Simulation summary

At the DFT (r2SCAN) level, the zirconium tantalum tungsten carbide ZrTaW₂C₄ (space group C2/m) (pressure: 1.5 GPa) shows a longest distance from Ta to its first shell of neighbours of 2.280 Å and a change in volume of -0.461 %.

According to DFT (r2SCAN), Zr₂CrWTa₄C₈ (space group P1̄) has a longest distance from Ta to its first shell of neighbours of 2.300 Å.

At the DFT (r2SCAN) level, the tantalum niobium nitride TaNbN (space group Cm) ((001) in-plane biaxial strain of -1.5%) shows a longest distance from Ta to its first shell of neighbours of 2.149 Å and a strain normal to the (001) plane of 1.363 %.

At the DFT (r2SCAN) level, HfTa2C (space group Cmmm) shows a longest distance from Ta to its first shell of neighbours of 2.141 Å.

At the DFT (r2SCAN) level, Ta2Nb2CN3 (space group Cm) (-1% uniaxial strain along [100]) shows a longest distance from Ta to its first shell of neighbours of 2.232 Å and a mean transverse strain of 0.247 %.

According to DFT (r2SCAN), TaTiSi₃C₅ (space group Cm) (-2% strain applied along the [001] axis) has a longest distance from Ta to its first shell of neighbours of 2.068 Å and a mean transverse strain of 0.488 %.

According to hybrid DFT (HSE06), beta-TaNO (pressure: 15 GPa) has a longest distance from Ta to its first shell of neighbours of 2.132 Å and a change in volume of -4.492 %.

At the r2SCAN+rVV10 level, HfTaTeSSe₂ (space group Pm) ((001) in-plane biaxial strain of -1.2%) shows a longest distance from Ta to its first shell of neighbours of 2.788 Å and a strain normal to the (001) plane of 0.576 %.

At the DFT (r2SCAN) level, TiTaRe₃ intermetallic (space group Fmm2) shows a longest distance from Ta to its first shell of neighbours of 2.748 Å.

At the hybrid DFT (HSE06) level, fergusonite LuTaO₄ (space group C2/c) ((100) in-plane biaxial strain of -1%) shows a longest distance from Ta to its first shell of neighbours of 1.944 Å and a strain normal to the (100) plane of 0.660 %.

At the hybrid DFT (HSE06) level, SrTaNO₂ (space group Pmc2₁) shows a longest distance from Ta to its first shell of neighbours of 2.236 Å.

At the DFT (r2SCAN) level, TaWMo₃ intermetallic (space group Cm) ((001) in-plane biaxial strain of -2.4%) shows a longest distance from Ta to its first shell of neighbours of 2.844 Å and a strain normal to the (001) plane of 2.786 %.

According to DFT (r2SCAN), TaNiPt intermetallic (space group C2/m) ((001) in-plane biaxial strain of +3%) has a longest distance from Ta to its first shell of neighbours of 2.945 Å and a strain normal to the (001) plane of -2.615 %.

At the DFT (r2SCAN) level, Ta₄Nb₇ intermetallic (space group P1̄) (pressure: 9 GPa) shows a longest distance from Ta to its first shell of neighbours of 2.843 Å and a change in volume of -4.383 %.

At the hybrid DFT (HSE06) level, the lithium lanthanum tantalum oxide LiLa₂TaO₆ (space group P2₁/c) (pressure: 12 GPa) shows a longest distance from Ta to its first shell of neighbours of 1.961 Å and a change in volume of -9.284 %.

According to r2SCAN+D3(BJ), 1T'-TaTe2 (space group C2/m) (at 3 GPa) has a longest distance from Ta to its first shell of neighbours of 2.879 Å and a change in volume of -6.086 %.

According to DFT (r2SCAN), Ta₃Mo₅ intermetallic (space group Imm2) ((100) in-plane biaxial strain of -1%) has a longest distance from Ta to its first shell of neighbours of 3.227 Å and a strain normal to the (100) plane of 0.694 %.

According to DFT (r2SCAN), the tantalum boride Ta₃B₄ (space group Immm) has a longest distance from Ta to its first shell of neighbours of 2.546 Å.

According to DFT (r2SCAN), the tantalum nitride Ta₃N₅ (space group Cmcm) has a longest distance from Ta to its first shell of neighbours of 2.265 Å.

According to hybrid DFT (HSE06), the strontium tantalum oxide SrTa₂O₆ (space group C2/m) ((100) in-plane biaxial strain of +0.5%) has a longest distance from Ta to its first shell of neighbours of 2.210 Å and a strain normal to the (100) plane of -0.334 %.